Crystal  Space group  Case  Method  Remark  Result  experiment
AgAl3  C2/m  -  r2SCAN  doubtful  density of states within about 0.4 eV of the Fermi level 0.300 states/eV per atom  -
ordered MoS0.5Se1.5  No. 8  freestanding sheet, 3L  PBE+D3(BJ)  doubtful  electron affinity 3.77 eV  -
ordered In0.25Ga0.25Al0.5N(11-20) surface  No. 156  film thickness 6.5 Å  HSE06@PBE  -  calculated band gap 2.45 eV  -
Hf2Zr3TiN6  No. 156  -  PBEsol  -  lattice constant a 3.170 Å; lattice constant c 15.53 Å  -
Cd3MgS2Se2  Cmm2  -  r2SCAN  -  lattice constant a 8.418 Å; lattice constant b 8.438 Å; lattice constant c 5.955 Å  -
NaAlSi  No. 129  point defect Ga(Si), substitution level 1/8  optB86b-vdW  -  density of states within about 0.4 eV of the Fermi level 0.185 states/eV per atom  -
ordered Hf0.25Zr0.75  No. 194  -  revPBE  -  density of states within about 0.2 eV of the Fermi level 0.903 states/eV per atom  -
SnBiSbTe4  No. 160  freestanding sheet, number of layers: 1  r²SCAN+rVV10  doubtful  ionization potential 5.16 eV  -
Zr3CN  No. 148  neutral point defect O(i), 30 atoms/cell  PBEsol  -  density of states within about 0.4 eV of the Fermi level 0.482 states/eV per atom  -
BaSeS  No. 9  -  PBE+D3  doubtful: it includes the strain energy of another functional's geometry  formation energy -1.47 eV/atom  -
Pt2In3Sn  No. 160  point defect Ag(In) (site 1 of 3), 8.33% Ag-doped  PBEsol  doubtful: the k-mesh, or the interpolation on it, may be too coarse  density of states within about 0.4 eV of the Fermi level 0.393 states/eV per atom  -
zinc-blende HgSe(110) surface  No. 216  film thickness 4.3 Å  PBEsol  -  surface energy 0.16 J/m2  -
LuS  No. 194  -  r2SCAN  -  calculated band gap 0.00 eV  -
MnCoSi(001) surface  No. 62  film thickness 13.6 Å  PBEsol  -  work function 4.32 eV  -
ordered Ge0.5SiSn0.5C  No. 156  -  rev-vdW-DF2  -  density of states within about 0.4 eV of the Fermi level 0.112 states/eV per atom  -
β-tin Si  I41/amd  -  PBEsol  -  density of states within about 0.4 eV of the Fermi level 0.387 states/eV per atom  -
ordered KSn0.75Si2.25P3  No. 6  -  PET-OMAD-S (machine-learned potential)  -  bulk modulus 17 GPa  -
BaRhAgAs2(100) surface  No. 119  film thickness 6.7 Å  PBEsol  -  density of states within about 0.2 eV of the Fermi level 0.456 states/eV per atom  -
W2MoN3  P-6m2  (11-20) surface, 8.5 Å film  PBEsol  -  surface energy 2.12 J/m2  -
InP  -  (10-10) surface slab, ca. 10 Å thick, outermost phosphorus exchanged for antimony  RPBE  -  work function 4.74 eV  -
θ-Al2O3(001) surface  No. 12  film thickness 5.5 Å  PBE+D3(BJ)  -  ionization potential 6.79 eV  -
TiO2(10-11) surface  No. 180  film thickness 3.9 Å  PBE  doubtful: it includes the strain energy of another functional's geometry  surface energy 0.51 J/m2  TiO2 (rutile, P42/mnm): mean surface energy 2.2 J/m² (surface enthalpy)
LiAlO2  P41212  neutral Al interstitial, 32-atom cell, from the pure elements  MACE-MPA-0 (machine-learned potential)  -  formation energy 4.32 eV  -
ordered Cs0.5Rb0.5NaBeF4  No. 143  -  PBEsol+D3(BJ)  -  electron effective mass 0.58 m_e  -
β-BaFe2S4  -  neutral point defect V(Ba), 28 atoms/cell  PBE  -  net spin moment of the cell 0.004 μB; largest spin moment on one atom 2.287 μB  -
CuAg3Br4  P-43m  -  GFN1-xTB (tight binding)  -  hole mass (harmonic mean over directions) 2.564 m_e; shear modulus (Hill average) 6.50 GPa; Young's modulus (Hill average) 18.52 GPa; highest zone-centre vibration of the computed cell 175.1 cm⁻¹; energy of mixing from AgBr and CuBr in the F-43m structure -13.45 meV/atom; Poisson's ratio (Hill average) 0.424  -
MgPb3O4  No. 107  -  rev-vdW-DF2  -  formation energy -1.52 eV/atom  -
CdHgTe2  P3m1  (11-20) surface, 9.2 Å film  r2SCAN  doubtful: it includes the strain energy of another functional's geometry  surface energy 0.17 J/m2  -
HfTaV4  No. 216  -  PBE  doubtful  density of states within about 0.4 eV of the Fermi level 1.493 states/eV per atom  -
CuAlSe2  No. 38  -  rev-vdW-DF2  -  formation energy -0.37 eV/atom  -
Pt3PdSi2  No. 21  point defect Au(Pd), substitution level 1/4  PBEsol  doubtful: it includes the strain energy of another functional's geometry  substitution energy 1.31 eV  -
B6P5N  No. 8  neutral point defect V(B) (site 2 of 4), 36 atoms per supercell, pure elements as reference  PBEsol  -  formation energy 3.19 eV  -